trigonal B2 Ga1 N1 Sb2 in P3m1 | LDA+SOC (remark: doubtful: it includes the strain energy of another functional's geometry) | energy of formation: 0.13 eV/atom
Cs2BiF6 in Fm-3m | SevenNet-0 (machine-learned potential) | energy of formation: -2.47 eV/atom
cubic Mo1 Zn12 in Im-3 | HSE (remark: doubtful: it includes the strain energy of another functional's geometry) | energy of formation: 0.12 eV/atom
monoclinic Al1 N6 Sc4 Y1 in P2/m | GGA-PBEsol | energy of formation: -1.82 eV/atom
cubic Cd1 Na1 Pb1 Sb1 in F-43m | r²SCAN | energy of formation: -0.11 eV/atom
Al4GaN4As in I-4m2 | PET-MAD-S 1.6 (machine-learned potential) | energy of formation: -1.05 eV/atom
FeCoPtNi in Pmmm | GGA-PBEsol | energy of formation: -0.13 eV/atom
1T-Gd2CCl2 in P-3m1 | PET-OMat-S+D3(BJ) (machine-learned potential) | energy of formation: -1.68 eV/atom
hexagonal Cu1 Hf1 In1 in P-62m | SevenNet-0 (machine-learned potential) (remark: doubtful: it relaxed to a cell whose proportions differ from the given one's by over 8%) | energy of formation: -0.18 eV/atom
orthorhombic Al2 Co1 Ni1 in Pmma | r²SCAN-L (remark: doubtful: it includes the strain energy of another functional's geometry) | energy of formation: -0.62 eV/atom
Sc3Ni2Hg in P4/mmm | DFT-LDA | energy of formation: -0.54 eV/atom
monoclinic C1 Mo1 N1 Nb1 in C2/m | MACE-MPA-0 (machine-learned potential) | energy of formation: -0.51 eV/atom
monoclinic As1 Br2 Pb4 Sb1 in P2/m | HSE (remark: doubtful: it includes the strain energy of another functional's geometry) | energy of formation: -0.44 eV/atom
Ca4Cu3Zn in Pmm2 | HSE (remark: doubtful: it includes the strain energy of another functional's geometry) | energy of formation: -0.13 eV/atom
Sc6FeAg2 in Amm2 | MACE-MPA-0 (machine-learned potential) (remark: doubtful) | energy of formation: -0.15 eV/atom
monoclinic Hf2 Re1 S5 Te1 in Cm | r²SCAN+D3(BJ) | energy of formation: -1.21 eV/atom
hexagonal As1 C2 Se1 Ti4 in P-6m2 | RPA@PBEsol (remark: doubtful: it includes the strain energy of another functional's geometry) | energy of formation: -1.06 eV/atom
tetragonal In2 Pb1 Se2 Te2 in I-4m2 | r²SCAN | energy of formation: -0.37 eV/atom
monoclinic Ag1 Cu7 O4 in C2/m | GGA-PBEsol | energy of formation: -0.35 eV/atom
orthorhombic Hf1 Sn1 Te4 in Cmc21 | BEEF-vdW (remark: doubtful: it includes the strain energy of another functional's geometry) | energy of formation: -0.46 eV/atom
orthorhombic Ga2 Mn3 Ni3 in Pmmm | GGA-PBEsol (remark: not the ground state) | energy of formation: -0.15 eV/atom
cubic Cs2 Ir1 K1 O6 in Fm-3m | r²SCAN | energy of formation: -1.13 eV/atom
Li3SbSSe3 in R3m | GGA-PBEsol | energy of formation: -0.69 eV/atom
orthorhombic Ag1 Cu1 O4 Pd1 in Imma | HSE (remark: doubtful: it includes the strain energy of another functional's geometry) | energy of formation: -0.25 eV/atom